Computed values

Compound & Symmetry & System & Theory & Remark & Result \\
\hline
subsurface interstitial N under the Ru(10-11) surface & - & the most weakly bound atom of an adsorbed layer of 10.6 N atoms/nm² (7 per cell), with the others left on the surface, most stable site up to 2.15 Å deep & RPBE on rescaled rev-vdW-DF2 geometries & the same calculation in rev-vdW-DF2 missed its lab check on pure metals; reference state: metastable, as a structure with two adatoms bonded lies lower & relative energy (on-surface nitrogen taken as zero) 0.17 eV \\
Hf at the Σ17 (530)[001] symmetric tilt grain boundary in bcc Mo & - & one solute atom per 0.87 nm² & DFT-PBEsol & only its sign in r2SCAN was checked against measurements & Rice-Wang embrittlement energy per solute atom, signed negative for embrittlers and positive for cohesion enhancers, solute at its lowest-energy site on either fracture surface -0.41 eV \\
bare AlN(10-10) & - & surface Al atom (bonded to 3 N, and to N of the adsorbate; level with the adsorbate-free surface's top heavy atom) beside reacted SiH3(NMe2) (split into C2H8NSi (on Al and N) and H (on Al)), coverage 1.08 per nm² & HSE06 ΔSCF on r2SCAN+rVV10 geometries & its lab check passed, but had no case like this; its calibration, in a metal, may not carry over; other products may be lower & Al 2p3/2 binding energy (referenced to the vacuum level of the adsorbate-free surface, calibrated to one measured line) 77.67 eV \\
SiO2 on GaN(1-100) & - & N atom (bonded to 1 Si at 1.76 Å and 3 Ga at 1.93 to 2.00 Å; 2.0 Å from the defect's centre; 0.9 Å into the GaN from the interface) at a Ga dangling bond (backed by three N) (charge 0; spin moment 1 μB; 0.7 Å into the GaN from the interface) in a stack & hybrid DFT (HSE06) & one small model of the interface & ground-state IAO charge of N -0.93 e \\
beta-Ga$_2$O$_3$ & C2/m & $\mathrm{Au_{Ga}}$ center, at the Ga site with 6 O neighbors (average distance 2.00 Å), spin moment 0 μB in the +2 charge state and 1 μB in the +1 charge state & DFT (r2SCAN) & this method missed its lab check & (2+/+) defect level above the top of the valence band 0.67 eV; (2+/+) defect level below the bottom of the conduction band 2.35 eV \\
bare Al(111) & - & surface Al atom (bonded to 8 Al, and to O of the adsorbate; 0.1 Å above the adsorbate-free surface's top heavy atom; one of 2 alike) beside the adsorbed product of the step H2O → OH* + H* (H2O dissociates at a bond to H), coverage 0.91 per nm² & RPBE ΔSCF on r2SCAN+rVV10 geometries & its lab check passed, but had no case like this; the product may have lower forms & Al 2p3/2 binding energy (referenced to the Fermi level, calibrated to one measured line) 73.20 eV; ΔBE(Al 2p3/2) vs. the substrate peak 0.55 eV \\
W₁ on bare wurtzite ZnO(10-10) & - & - & HSE06//r2SCAN+rVV10 & the same calculation in r2SCAN+rVV10 missed its lab check on barriers; the adatom is metastable, as it's lower once it enters or rearranges the surface; it may sink or react before it hops; the program warned about an electronic state; assumes that the spin changes freely along the path & minimum activation energy for surface diffusion by hopping 0.221 eV; E$_d$ (hopping, second easiest direction) 1.855 eV \\
unsupported 6-cation-layer (001) slab cleaved from ferroelectric o-Hf$_{0.5}$Zr$_{0.5}$O$_2$ (Pca21) & - & polar axis along c, alternating Hf/Zr layers, 1 F⁻ added to the positive face and 1 F substituted for O on the negative face per 1×2 cell (53 Å²) & HSE06 on r2SCAN+rVV10 geometries & not checked against measurements & difference in vacuum energy level, positively poled face minus negatively poled face 0.45 eV \\